Calculated properties

Calculations on the O atom (of those within 4 Å) whose 1s level changes most at an O vacancy (charge +2) in amorphous oxide with a metal composition of In:Ga:Zn = 4:1:1 with r2SCAN with half a core hole (remark: such values missed their lab check; a learned potential made the glass; some sites include a lasting rearrangement of the glass) yield a dispersion (1 s.d.) of oxygen K-edge X-ray absorption centroids across 31 sites of 0.34 eV, a center of gravity of the O K-edge absorption between 528 and 548 eV, averaged over the 5 sites with 2 In and 1 Ga nearest neighbors (1 eV broadening, calibrated against the experimental ZnO peak) of 538.59 eV, an O K-edge XAS centroid (528–548 eV, 1 eV broadening, calibrated to the measured ZnO peak, averaged over the 4 O sites bonded to 2 In, 1 Ga and 1 Zn) of 538.56 eV, a centroid of the O K-edge X-ray absorption spectrum between 528 and 548 eV, broadened by 1 eV, aligned to the experimental peak of ZnO and averaged over the 5 sites where O is coordinated by 3 In of 538.21 eV, a centroid of the O K-edge X-ray absorption spectrum between 528 and 548 eV, broadened by 1 eV, aligned to the experimental peak of ZnO and averaged over the 6 sites where O is coordinated by 4 In of 538.13 eV and an O K-edge XAS centroid (528–548 eV, 1 eV broadening, calibrated to the measured ZnO peak, averaged over the 4 O sites bonded to 1 In, 1 Ga and 1 Zn) of 538.84 eV.

Calculations on the O atom (of those within 4 Å) whose 1s level changes most at an O vacancy (charge +2) in amorphous oxide with a metal composition of In:Ga:Zn = 2:1:2 with LAK with a full core hole on r2SCAN geometries (remark: such values missed their lab check; a learned potential made the glass; some sites include a lasting rearrangement of the glass) yield a dispersion (1 s.d.) of oxygen K-edge X-ray absorption centroids across 31 sites of 0.23 eV, a center of gravity of the O K-edge absorption between 528 and 548 eV, averaged over the 3 sites with 2 In and 1 Ga nearest neighbors (1 eV broadening, calibrated against the experimental ZnO peak) of 538.50 eV, an O K-edge XAS centroid (528–548 eV, 1 eV broadening, calibrated to the measured ZnO peak, averaged over the 5 O sites bonded to 2 In, 1 Ga and 1 Zn) of 538.30 eV, a center of gravity of the O K-edge absorption between 528 and 548 eV, averaged over the 3 sites with 2 In and 2 Zn nearest neighbors (1 eV broadening, calibrated against the experimental ZnO peak) of 538.24 eV, a center of gravity of the O K-edge absorption between 528 and 548 eV, averaged over the 3 sites with 3 In and 1 Zn nearest neighbors (1 eV broadening, calibrated against the experimental ZnO peak) of 538.38 eV and an O K-edge XAS centroid (528–548 eV, 1 eV broadening, calibrated to the measured ZnO peak, averaged over the 4 O sites bonded to 1 In, 1 Ga and 1 Zn) of 538.44 eV.